DFT results

Mg4ThN4 (I4/m) by r²SCAN → calculated density 5.48 g/cm³, energy above the convex hull of competing phases 73 meV atom⁻¹, E_coh 4.64 eV atom⁻¹
ordered ZnSn0.5Ge0.5N2 (Pmn2_1, no. 31) by r2SCAN+rVV10 → volume 12.3 Å³/atom
CsHf2SeTe3 (R-3m, no. 166) by r2SCAN+rVV10 → magnetization M 0.00 μ_B/atom
AlMo7O48PSi15 (P1, no. 1) by r2SCAN+U → formation energy -2.67 eV atom⁻¹
Mn6O8Sn (Fm-3m, no. 225) by HSE06 → magnetization M 0.00 μ_B/atom
Ag8Cu8Al15SbS32 (P-4) by r2SCANh → volume 20.0 Å³/atom
Cu6Ge (R-3, no. 148) by r²SCAN → volume 11.9 Å³/atom
ordered SrTe0.4S0.6 (R-3m, no. 166), compare: mixture by LDA against the same mixture relaxed again → ΔE_LDA vs. competing-phase mixture 35 meV atom⁻¹